Task: estimate the r2SCAN+rVV10 result for the reaction O-H* + InMe3 → O-InMe2* + CH4 (InMe3 = trimethylindium) on amorphous Al2O3 with 7.2 OH per nm² (1.11 nm² cell) (remark: one patch of a glass that a learned potential made; the slab has a lower form).
Answer: interatomic distance across the newly formed In–O bond in the relaxed product 2.22 angstrom